Simulation summary

crystal  symmetry  method  result
Nb3Ru4Sc  Pmmm  DFT-r2SCAN  CIE 1976 lightness 80; CIELAB a* -1; b* value -1; chroma (C*ab) 2
MgTaIr2  Pmmm  DFT-r2SCAN  theoretical bandgap energy 0.00 eV
BPdPt2  Cmcm  DFT-r2SCAN  ωp 4.95 eV; vF,rms 5.40 ×10⁵ m/s; ρλ 11.9 ×10⁻¹⁶ Ω m²; smallest intraband plasma frequency 4.49 eV; Drude plasma energy (maximum over directions) 5.70 eV; ρλ product along the best axis 9.28 ×10⁻¹⁶ Ω m²
RbNaUBr6  P-31c  r2SCAN+U  centre of gravity of the occupied Br 4p states with respect to the top of the valence band -1.68 eV